r2SCAN gives the neutral point defect V_{Ag} in KNa2Cu2AgAs2 (space group C2/m, no. 12) a vacancy-induced Δμ_tot of 0.32 Bohr magnetons. r2SCAN+rVV10 gives a neutral Cl vacancy in TlY2Cl7 (space group P21/c) a vacancy-induced Δμ_tot of 1 Bohr magnetons. r2SCAN gives the neutral point defect V_{In} in Rh2InAs (space group P21/c, no. 14) a vacancy-induced Δμ_tot of 0.00 Bohr magnetons. r2SCAN gives the neutral point defect V_{N} in CeZr2N4 (space group Pnma, no. 62) (remark: unsure) a vacancy-induced Δμ_tot of 0.00 Bohr magnetons. r2SCAN+rVV10 predicts that the neutral point defect V_{Ag} in AgIn3Se5 (space group Cm, no. 8) has a vacancy-induced Δμ_tot of 0.00 Bohr magnetons. r2SCAN predicts that the neutral point defect V_{Pt} in Pt3In2 (space group P63/mmc, no. 194) has a vacancy-induced Δμ_tot of 0.00 Bohr magnetons. r2SCAN+rVV10 predicts that the neutral point defect V_{Te} in IrOsSbTeSeS (space group P21, no. 4) has a vacancy-induced Δμ_tot of 0.00 Bohr magnetons. r2SCAN gives a neutral O vacancy in La2RuVO6 (space group P21/c) a vacancy-induced Δμ_tot of 0.00 Bohr magnetons. r2SCAN predicts that a neutral Sr vacancy in Sr2ThGe4O12 (space group P4/nbm) has a vacancy-induced Δμ_tot of 0.00 Bohr magnetons. r2SCAN+rVV10 gives the neutral point defect V_{Ag} in Li4Ag5CuCd4In10S24 (space group P1, no. 1) a vacancy-induced Δμ_tot of 0.00 Bohr magnetons. r2SCAN+rVV10 gives the neutral point defect V_{O} in Bi2O2(C4O4) (space group C2/m, no. 12) a vacancy-induced Δμ_tot of 0.00 Bohr magnetons. r2SCAN gives the neutral point defect V_{N} in RbHf2N3 (space group I4/mmm, no. 139) a vacancy-induced Δμ_tot of 0.00 Bohr magnetons.